Simulation summary

Within PBE, gallium yttrium hydride (GaY2H9) (space group #164) is found to have a mass density of 2.241 g/cm³, a ⟨d_NN⟩ of 1.896 Å, an a-axis length of 5.620 Å, a c of 6.952 Å and a ⟨d_NN⟩ (Y site, 6-fold coordination) of 2.123 Å.
Al2NAs (space group #156) was studied in PBE, where its mass density equals 3.640 g/cm³, its ⟨d_NN⟩ equals 2.062 Å, its a-axis length equals 3.551 Å, its c equals 5.969 Å and its ⟨d_NN⟩ (As site, 4-fold coordination) equals 2.378 Å.
Within PBEsol, Nb2CN (space group #166) is found to have a mass density of 8.122 g/cm³ and a ⟨d_NN⟩ of 2.187 Å.
Within PBE, sodium lanthanum zirconium oxide (NaLaZr2O6) (space group #123) (under 9 GPa pressure) is found to have a mass density of 5.476 g/cm³.